Computed values

When trigonal NiPd (space group P3m1) is calculated with DFT-PBEsol, the wavenumber of the lowest-lying optical phonon at the Brillouin zone centre (negative if imaginary) is 72.39 cm⁻¹.

When tetragonal TiZn₅Zr₄ (space group P4/mmm) is calculated with DFT (r2SCAN), the formation enthalpy is -0.3 eV per atom.

We ran DFT-PBEsol on hexagonal Mg₃Rh₂RuSn₃ (space group P-62m) (remark: without LO-TO splitting) and found that its highest-frequency Γ mode without LO–TO splitting is 277 cm⁻¹.

We ran rMS-RPBEl on monoclinic Nb₂Ni₇ (space group C2/m) and found that its electronic DOS in a window of about ±0.2 eV centered on the Fermi energy is 0.746 states/eV per atom.